First-principles data

DFT (r2SCAN) predicts that TiMgB4(1 1 1) (space group Pmmm) has an E_vac − EF of 4.08 eV.
Meep, on r2SCAN predicts that Al3Tc3Hf2Sc4 (space group P-3m1) (gap: HSE06) has a two-pitch best-focus delta of the mask of 11.4 nm and a dense-line contrast of the mask of 92.1 %.
vdW-DF-cx gives BeLi3C2 (space group Cm) a net magnetic moment μ of 0.00 μB per atom.
r2SCAN+rVV10 gives CdZnHf2N4 (space group R3m) a formation energy of -1.11 eV/atom.
r2SCAN+U predicts that GaIn2Cu3O6 (space group C2/m) has a net magnetic moment μ of 0.00 μB per atom.
DFT (r2SCAN) predicts that BeHfC (space group P63/mmc) has an electron-phonon resistivity at 300 K of 7.4 μΩ cm.
rev-vdW-DF2 gives HfGeTe4 (space group Cmc21) a formation energy of -0.45 eV/atom.
r2SCANh predicts that corundum-type Ti2O3 has a calculated density of 4.59 g/cm^3 and an E_hull (compound itself excluded from the hull) of -10 meV atom⁻¹. As measured, it has a density of 4.486 g/cm³ (298 K).
the Boltzmann equation for a metal (r2SCAN, scaled by Ziman's formula, with PBEsol's spin-orbit correction) predicts that Sn2InPtIr2 (space group Amm2) (spin-orbit: if heavy) has a phonon-limited resistivity at 77 K from the Ziman formula (r2SCAN, including any spin-orbit correction) of 2.32 μΩ cm.
DFT (r2SCAN) gives Bi4Ra3O12 (space group Im-3m) a bulk modulus B of 118 GPa.
DFT (r2SCAN) predicts that Re4Ta2TiHf (space group P4/mmm) has a calculated density of 17.10 g/cm^3, an E_hull (compound itself excluded from the hull) of 38 meV atom⁻¹, a cohesive energy Ec of 7.61 eV/atom and a total density of states (TDOS) at EF of 0.49 per eV per atom.
DFT (r2SCAN) predicts that AlGaI4 (space group Pna21) has a volume per atom of 43.8 Å^3/atom.